## 3C-SiC, Ta interstitial, +3 charge state, 1 × 10²⁰ defects per cm³, excluding phonon scattering by free carriers
r²SCAN + T-matrix and Boltzmann transport results
remark: this method missed its lab check on dopants that give free carriers; the defect's scattering is probably a little low; may not be converged in the phonon mesh
phonon thermal conductivity k_ph at 300 K for a Casimir length of 20 nm: 24.4 W m⁻¹ K⁻¹
phonon thermal conductivity k_ph at 300 K for a Casimir length of 100 nm: 43.5 W m⁻¹ K⁻¹
phonon thermal conductivity k_ph at 300 K for a Casimir length of 1000 nm: 58.4 W m⁻¹ K⁻¹

## diamond cubic Si [Fd-3m], interstitial N, charge +1, no free-carrier scattering, 1e20 defects/cm³
PBEsol (partly with r²SCAN force constants) + T-matrix and Boltzmann transport results
remark: the same calculation in r2SCAN missed its lab check on dopants that give free carriers; from a small supercell, whose images affect the defect strongly; rough, as an atom is too loosely held to be harmonic
phonon thermal conductivity k_ph at 300 K for a Casimir length of 20 nm: 11.6 W m⁻¹ K⁻¹
phonon thermal conductivity k_ph at 300 K for a Casimir length of 100 nm: 20.9 W m⁻¹ K⁻¹
phonon thermal conductivity k_ph at 300 K for a Casimir length of 1000 nm: 30.4 W m⁻¹ K⁻¹

## periclase (MgO), Fe incorporated on the Mg sublattice, charge state +1, 5 unpaired electrons, free-carrier scattering neglected, defect concentration 1 × 10²⁰ cm⁻³
HSE06 (partly with r²SCAN force constants) + T-matrix and Boltzmann transport results
remark: the same calculation in r2SCAN missed its lab check on dopants that give free carriers; the defect's scattering is probably a little low; leaves out scattering by the defect's spin or reorientation
phonon thermal conductivity k_ph at 300 K for a Casimir length of 20 nm: 17.8 W m⁻¹ K⁻¹
phonon thermal conductivity k_ph at 300 K for a Casimir length of 100 nm: 28.2 W m⁻¹ K⁻¹
phonon thermal conductivity k_ph at 300 K for a Casimir length of 1000 nm: 38.0 W m⁻¹ K⁻¹

## monoclinic HfO2, Mg incorporated on the Hf sublattice, defect charge -2, conc. 1E20 cm-3, w/o free-carrier scattering, directional avg.
HSE06 (partly with r²SCAN force constants) + T-matrix and Boltzmann transport results
remark: the same calculation in r2SCAN missed its lab check on dopants that give free carriers; the defect's scattering is probably a little low; the host's anharmonic force constants fit less well than usual
phonon thermal conductivity k_ph at 300 K for a Casimir length of 20 nm: 4.75 W m⁻¹ K⁻¹
phonon thermal conductivity k_ph at 300 K for a Casimir length of 100 nm: 7.08 W m⁻¹ K⁻¹
phonon thermal conductivity k_ph at 300 K for a Casimir length of 1000 nm: 9.73 W m⁻¹ K⁻¹

## GaInZnO4 [R3m, no. 160], vanadium incorporated on the Zn sublattice, ordered cell, q = +3, no phonon-electron scattering, n_def = 1e20 cm⁻³, isotropic average
r²SCAN + T-matrix and Boltzmann transport results
remark: this method missed its lab check on dopants that give free carriers; the defect's scattering is probably a little low; the real, disordered material conducts heat much less well
phonon thermal conductivity k_ph at 300 K for a Casimir length of 20 nm: 4.45 W m⁻¹ K⁻¹
phonon thermal conductivity k_ph at 300 K for a Casimir length of 100 nm: 6.97 W m⁻¹ K⁻¹
phonon thermal conductivity k_ph at 300 K for a Casimir length of 1000 nm: 11.3 W m⁻¹ K⁻¹

## cubic diamond (C), Co on a lattice site, +1 charge state, 1 × 10²⁰ defects per cm³, excluding phonon scattering by free carriers
PBEsol (partly with r²SCAN force constants) + T-matrix and Boltzmann transport results
remark: the same calculation in r2SCAN missed its lab check on dopants that give free carriers; from a small supercell, whose images affect the defect strongly
lattice thermal conductivity κ_L at 300 K in the mass-only approximation for defect scattering: 665 W m⁻¹ K⁻¹
LTC at 300 K with the defect modelled solely by changes in interatomic force constants: 987 W m⁻¹ K⁻¹

## wurtzite AlN, W interstitial, isotropic average, with 1e20 neutral defects per cm³
HSE06 (partly with r²SCAN force constants) + T-matrix and Boltzmann transport results
remark: the same calculation in r2SCAN missed its lab check; from a small supercell, whose images affect the defect strongly
phonon thermal conductivity k_ph at 300 K for a Casimir length of 20 nm: 22.2 W m⁻¹ K⁻¹
phonon thermal conductivity k_ph at 300 K for a Casimir length of 100 nm: 37.3 W m⁻¹ K⁻¹
phonon thermal conductivity k_ph at 300 K for a Casimir length of 1000 nm: 51.9 W m⁻¹ K⁻¹

## zinc-blende GeSi [F-43m], interstitial H, ordered model, charge +1, no free-carrier scattering, 1e20 defects/cm³
PBEsol (partly with r²SCAN force constants) + T-matrix and Boltzmann transport results
remark: the same calculation in r2SCAN missed its lab check on dopants that give free carriers; the real, disordered material conducts heat much less well; rough, as an atom is too loosely held to be harmonic
phonon thermal conductivity k_ph at 300 K for a Casimir length of 20 nm: 8.34 W m⁻¹ K⁻¹
phonon thermal conductivity k_ph at 300 K for a Casimir length of 100 nm: 18.9 W m⁻¹ K⁻¹
phonon thermal conductivity k_ph at 300 K for a Casimir length of 1000 nm: 37.0 W m⁻¹ K⁻¹

## zinc-blende GaAs, Sn incorporated on the As sublattice, q = -1, no scattering by free electrons or holes
HSE06 (partly with r²SCAN force constants) + T-matrix and Boltzmann transport results
remark: the same calculation in r2SCAN missed its lab check on dopants that give free carriers; the defect's scattering is probably a little low
300 K lattice thermal conductivity at a defect density of 1E17 cm-3: 46.2 W m⁻¹ K⁻¹
lattice thermal conductivity at 300 K for a defect concentration of 1 × 10¹⁸ cm⁻³: 45.9 W m⁻¹ K⁻¹
lattice thermal conductivity κ_l (300 K, 1e19 defects/cm³): 43.8 W m⁻¹ K⁻¹
lattice thermal conductivity κ_L (300 K, 1e20 defects/cm³): 33.6 W m⁻¹ K⁻¹
κ_ph (T = 300 K, n_def = 1 × 10²¹ cm⁻³): 17.9 W m⁻¹ K⁻¹

## monoclinic ZrO2 [P2_1/c, no. 14], H incorporated on the O sublattice, 3-fold O site, q = +1, no phonon-carrier scattering, isotropic average
PBEsol (partly with r²SCAN force constants) + T-matrix and Boltzmann transport results
remark: the same calculation in r2SCAN missed its lab check on dopants that give free carriers; the defect's scattering is probably a little low; the host's anharmonic force constants fit less well than usual
300 K lattice thermal conductivity at a defect density of 1E17 cm-3: 10.7 W m⁻¹ K⁻¹
lattice thermal conductivity at 300 K for a defect concentration of 1 × 10¹⁸ cm⁻³: 10.7 W m⁻¹ K⁻¹
lattice thermal conductivity κ_l (300 K, 1e19 defects/cm³): 10.7 W m⁻¹ K⁻¹
lattice thermal conductivity κ_L (300 K, 1e20 defects/cm³): 10.1 W m⁻¹ K⁻¹
κ_ph (T = 300 K, n_def = 1 × 10²¹ cm⁻³): 7.52 W m⁻¹ K⁻¹

## cubic GaSb, C incorporated on the Ga sublattice, +1 charge state, 1 × 10²⁰ defects per cm³, excluding phonon scattering by free carriers
PBEsol (partly with r²SCAN force constants) + T-matrix and Boltzmann transport results
remark: the same calculation in r2SCAN missed its lab check on dopants that give free carriers; the defect's scattering is probably a little low; the host's gap nearly or wholly closes in this functional; sensitive to a small gap between the defect's levels
phonon thermal conductivity k_ph at 300 K for a Casimir length of 20 nm: 3.22 W m⁻¹ K⁻¹
phonon thermal conductivity k_ph at 300 K for a Casimir length of 100 nm: 6.47 W m⁻¹ K⁻¹
phonon thermal conductivity k_ph at 300 K for a Casimir length of 1000 nm: 12.9 W m⁻¹ K⁻¹

## β-Si3N4, Hf incorporated on the Si sublattice, defect charge q = 0, orientation-averaged
r²SCAN + T-matrix and Boltzmann transport results
remark: this method missed its lab check; this method makes the pure crystal's conductivity far too high
300 K lattice thermal conductivity at a defect density of 1E17 cm-3: 203 W m⁻¹ K⁻¹
lattice thermal conductivity at 300 K for a defect concentration of 1 × 10¹⁸ cm⁻³: 189 W m⁻¹ K⁻¹
lattice thermal conductivity κ_l (300 K, 1e19 defects/cm³): 135 W m⁻¹ K⁻¹
lattice thermal conductivity κ_L (300 K, 1e20 defects/cm³): 56.2 W m⁻¹ K⁻¹

## α-GaN, Ir incorporated on the Ga sublattice, charge state +2, free-carrier scattering neglected, directionally averaged
r²SCAN + T-matrix and Boltzmann transport results
remark: this method missed its lab check on dopants that give free carriers; the defect's scattering is probably a little low
300 K lattice thermal conductivity at a defect density of 1E17 cm-3: 239 W m⁻¹ K⁻¹
lattice thermal conductivity at 300 K for a defect concentration of 1 × 10¹⁸ cm⁻³: 229 W m⁻¹ K⁻¹
lattice thermal conductivity κ_l (300 K, 1e19 defects/cm³): 179 W m⁻¹ K⁻¹
lattice thermal conductivity κ_L (300 K, 1e20 defects/cm³): 84.9 W m⁻¹ K⁻¹
κ_ph (T = 300 K, n_def = 1 × 10²¹ cm⁻³): 28.3 W m⁻¹ K⁻¹

## B3 AlP, H incorporated on the P sublattice, 1×10²⁰ cm⁻³ defects in the +2 charge state, H displaced from the lattice site on relaxation, without phonon–carrier scattering
PBEsol (partly with r²SCAN force constants) + T-matrix and Boltzmann transport results
remark: the same calculation in r2SCAN missed its lab check on dopants that give free carriers
lattice thermal conductivity κ_L at 300 K in the mass-only approximation for defect scattering: 67.7 W m⁻¹ K⁻¹

## alpha-Ga2O3, As incorporated on the Ga sublattice, defect charge +2, conc. 1E20 cm-3, w/o free-carrier scattering, directional avg.
PBEsol (partly with r²SCAN force constants) + T-matrix and Boltzmann transport results
remark: the same calculation in r2SCAN missed its lab check on dopants that give free carriers
lattice thermal conductivity κ_L at 300 K in the mass-only approximation for defect scattering: 15.2 W m⁻¹ K⁻¹

## alpha-Al2O3, Cu incorporated on the Al sublattice, charge q = 0, 2S = 2, n_def = 1×10²⁰ cm⁻³, direction-averaged
HSE06 (partly with r²SCAN force constants) + T-matrix and Boltzmann transport results
remark: the same calculation in r2SCAN missed its lab check; leaves out scattering by the defect's spin or reorientation
phonon thermal conductivity k_ph at 300 K for a Casimir length of 20 nm: 11.8 W m⁻¹ K⁻¹
phonon thermal conductivity k_ph at 300 K for a Casimir length of 100 nm: 19.2 W m⁻¹ K⁻¹
phonon thermal conductivity k_ph at 300 K for a Casimir length of 1000 nm: 28.1 W m⁻¹ K⁻¹